Simulation summary

| Compound | Space group | Case | Theory | Mean distance to the nearest neighbour [Å] | Distance between the film's outermost nuclei [Å] | Shortest distance between two atoms [Å] |
|---|---|---|---|---|---|---|
| monoclinic CrMoSi2(001) surface | P2_1 | 14.1 Å film | r2SCAN | 2.380 | 12.41 | 2.317 |
| rock-salt HfN | Fm-3m | (001) surface, 13.5 Å film | PBEsol | 2.194 | 11.35 | 2.105 |
| NaCl-type TlI(110) surface | - | 12.6 Å film | PBE | 3.451 | 9.932 | 3.403 |
| tetragonal NbCrO4(100) surface | I-4m2 | 3.9 Å film | r2SCAN | 1.883 | 2.844 | 1.798 |